Task: estimate the DFT (r2SCAN) result for an In atom (bonded to 5 O; 3.72 Å from the defect) at an O vacancy (charge 0; the missing O was bonded to 1 In and 2 Ga; nearest metals Ga at 1.5 Å, Ga at 1.7 Å, In at 2.4 Å, In at 3.2 Å and Ga at 3.6 Å) in melt-quenched amorphous InGaZnO4 (quench rate 3 K/ps) (remark: such values missed their lab check, which had only other elements; a learned potential made the glass; the sign means little, as η is near 1).
Answer: QCC C_Q for In-115 241 MHz and asymmetry parameter η of the electric field gradient tensor 0.94